At the r2SCAN+D3(BJ) level, As2 Cs1 Na1 Pt1 (Cmcm, No. 63) shows a hole conductivity effective mass (directional harmonic mean) of 0.722 m_0.
According to LDA, MgNbOsGa (F-43m) has a hole conductivity effective mass (directional harmonic mean) of 0.466 m_0.
At the SCAN+rVV10 level, At1 Hf1 N1 (Pmmn, No. 59) shows a hole conductivity effective mass (directional harmonic mean) of 0.280 m_0.
According to rVV10, As1 Cl1 Se1 (P6_3mc, No. 186) has a hole conductivity effective mass (directional harmonic mean) of 0.733 m_0, a polycrystalline shear modulus in the Voigt-Reuss-Hill approximation of 17.82 GPa, a modulus of elasticity (Hill average) of 45.27 GPa, a C11 of 78.52 GPa and a C12 of 27.27 GPa.
According to r2SCAN, Ce2 O3 S1 (Pn-3m, No. 224) has a hole conductivity effective mass (directional harmonic mean) of 1.213 m_0.
At the SG4 level, Ba2MgAsSb (Cmc21) shows a hole conductivity effective mass (directional harmonic mean) of 0.296 m_0.
At the r2SCAN+D3(BJ)-ATM level, a sheet of In5Ga3Te4Se4 (Cm) (1 layer) shows a hole conductivity effective mass (directional harmonic mean) of 0.800 m_0.
According to PBEsol, S3 Se2 Te2 Zn7 (Imm2, No. 44) has a hole conductivity effective mass (directional harmonic mean) of 0.247 m_0 and an enthalpy of mixing ΔH_mix from the Imm2 end members Zn7S3Te4 and Zn7S3Se4 of 6.374 meV atom⁻¹.
At the r2SCAN+SOC level, In1 Pt1 Ta1 (F-43m, No. 216) (remark: doubtful) shows a hole conductivity effective mass (directional harmonic mean) of 1.405 m_0.
According to TASK, ordered Cd0.8Hg0.2Se0.2Te0.8 (I-4, No. 82) has a hole conductivity effective mass (directional harmonic mean) of 0.240 m_0.
According to rev-vdW-DF2, WMo4S5Se5 (Cm) has a hole conductivity effective mass (directional harmonic mean) of 0.871 m_0.
At the SOGGA level, Br6 Cs2 Mn1 Sr1 (P-3m1, No. 164) (remark: doubtful) shows a hole conductivity effective mass (directional harmonic mean) of 2.932 m_0.